Simulation summary

Q: What does HISS give for the (001) facet of AgCl3Mg (P2_1/m) (17.7 Å thin film)?
A: The computed smallest direct gap is 4.656 eV.